formula, system, method, remark, initial-state ΔBE(Ga 1s) vs. the Ga mean in the defect-free film [eV], "ΔEB(Ga 1s, initial state) with respect to the same site in the defect-free cell [eV]"
non-crystalline In-Ga oxide of metal composition In:Ga = 1:5, "Ga atom (bonded to 5 O; 3.28 Å from the defect) at an O vacancy (charge +2; the missing O was bonded to 1 In and 2 Ga; nearest metals Ga at 1.7 Å, Ga at 2.3 Å, In at 2.5 Å, Ga at 3.0 Å and Ga at 3.2 Å)", r²SCAN, "not checked against measurements; a learned potential made the glass; without the cell's charged background, about 0.2 eV higher per unit of positive charge; with the core hole its sign may differ", 0.11, -0.05
"In-Ga-Zn oxide (amorphous, 1:4:1 metal atomic ratio)", "Ga atom (bonded to 4 O; 3.26 Å from the defect) at an O vacancy (charge +2; the missing O was bonded to 2 In and 1 Ga; nearest metals In at 2.3 Å, Ga at 2.7 Å, In at 2.8 Å, Ga at 3.1 Å and Ga at 3.3 Å)", r²SCAN, "not checked against measurements; a learned potential made the glass; without the cell's charged background, about 0.2 eV higher per unit of positive charge; with the core hole its sign may differ", 0.04, 0.13
amorphous Ga-Zn oxide (Ga:Zn = 5:1), "Ga atom (bonded to 4 O; 3.44 Å from the defect) at interstitial H (charge +1; as a hydroxyl; nearest metals Ga at 2.4 Å, Ga at 2.5 Å, Ga at 2.7 Å, Ga at 3.1 Å and Ga at 3.4 Å)", r²SCAN, "not checked against measurements; a learned potential made the glass; includes a lasting rearrangement of the glass; without the cell's charged background, about 0.2 eV higher per unit of positive charge; with the core hole its sign may differ", -0.05, -0.08